SiOCH, modeled as methylated amorphous SiO2 with 2.8 Si-CH3 and 1.4 OH per nm², reaction OctSH → C8H17S* + H* (by S-H scission, opening one of the surface's Si-O bonds; OctSH = 1-octanethiol), 2.90 nm² slab cell, gas phase at 10 Pa; transition-state theory on HSE06-D3(BJ)//r2SCAN+rVV10 (remark: r2SCAN+rVV10 missed its lab check on sticking probabilities; one patch of a glass that a learned potential made; the product can fall back, so it assumes a further step that takes 1 s; the slab may have a lower form); log10 of the site-normalised net rate (s⁻¹) at 150 °C, parallel reactions not considered: -8.3; log10 of the site-normalised net rate (s⁻¹) at 250 °C, parallel reactions not considered: -9.6; log10 of the site-normalised net rate (s⁻¹) at 350 °C, parallel reactions not considered: -10.5; log10 of the site-normalised net rate (s⁻¹) at 450 °C, parallel reactions not considered: -11.2